DFT results

Ni7Sn (P-6m2) by PBEsol+SOC -> D(E) averaged from about 0.2 eV below to about 0.2 eV above EF 1.589 states/eV per atom, max. atomic spin moment ms 0.556 μB, highest atom-resolved orbital moment mL in absolute value 0.067 μB
NbWRuCu5 (Pmm2, orthorhombic), on the lattice of NbWRuCo5 by PBEsol -> D(E) averaged from about 0.2 eV below to about 0.2 eV above EF 0.879 states/eV per atom
Sr2Zn4GeSi3 (P-4m2, tetragonal), +2% biaxial strain in the (001) plane, other dimensions held by WC -> D(E) averaged from about 0.2 eV below to about 0.2 eV above EF 0.213 states/eV per atom, strain-induced change in total energy 7.624 meV atom⁻¹, half-trace of the in-plane stress tensor (compression negative) 2.989 GPa
Os4Al (I4/m, tetragonal), on the lattice of Fe4Al by r2SCAN-L -> D(E) averaged from about 0.2 eV below to about 0.2 eV above EF 0.659 states/eV per atom